DFT results

AgBiSeS (P63mc) / r²SCAN+rVV10 / shortest Ag–S bond length: 2.45 Å / shortest Ag–Se bond length: 2.70 Å / shortest Bi–S bond length: 2.77 Å
Zr2O9As2 (C2/m, monoclinic) / r2SCAN meta-GGA / shortest As–O bond length: 1.65 Å / shortest Zr–O bond length: 2.01 Å
sylvanite AuAgTe4 / r²SCAN+rVV10 / shortest Au–Te bond length: 2.68 Å / shortest Ag–Te bond length: 2.76 Å
PdHfAs (P-62m, hexagonal) / r2SCAN meta-GGA / shortest Pd–As bond length: 2.49 Å / shortest Hf–As bond length: 2.70 Å